DFT results

Within r2SCAN, Ba2AgZn4In3 [P-4m2] is found to have a resistivity times mean free path along worst axis of 35.4 ×10⁻¹⁶ Ω m².
Within r2SCAN+rVV10, rhombohedral intermetallic SrCaIrZn [R3m, #160] is found to have an electrons per atom (filled shells, Ir 5d) of 8.8, a band centre from the Fermi level (filled shells, Ir 5d) of -2.08 eV, an electrons per atom (filled shells, Zn 3d) of 10 and a band centre from the Fermi level (filled shells, Zn 3d) of -7.26 eV.
MnCoRuGa [F-43m] was studied in r2SCAN, where its net magnetic moment equals 0.00 μB/atom.
tetragonal Cu₆TaVS₈ (copper tantalum vanadium sulfide) [P4̄m2, #115] was studied in r2SCAN, where its hole mass (in the ab plane) equals 0.97 m_e and its hole mass (along c) equals 0.88 m_e.
Within r2SCAN, LiThAlSi2 [I-4m2] is found to have a nearest neighbours (Si–Si) of 2.44 Å, a nearest neighbours (Al–Si) of 2.56 Å, a nearest neighbours (Li–Si) of 2.56 Å and a nearest neighbours (Th–Si) of 3.13 Å.
triclinic intermetallic Ta₄RuRh₅ [P1̄, #2] was studied in r2SCAN, where its nearest neighbours (Ta–Ru) equals 2.60 Å and its nearest neighbours (Ta–Rh) equals 2.63 Å.
Within r2SCAN, tetragonal MoCrB₂ (molybdenum chromium boride) [I4̄m2, #119] is found to have a states at the Fermi level per eV per atom of its element (Mo 4d) of 0.36, a states at the Fermi level per eV per atom of its element (Cr 3d) of 0.70 and a states at the Fermi level per eV per atom of its element (B 2p) of 0.058.
orthorhombic BH₃Se [Pmc2₁, #26] was studied in r2SCAN+rVV10 shifted to the HSE06 gap, where its refractive index at 589 nm (along a) equals 2.11, its refractive index at 589 nm (along b) equals 1.79 and its refractive index at 589 nm (along c) equals 1.87.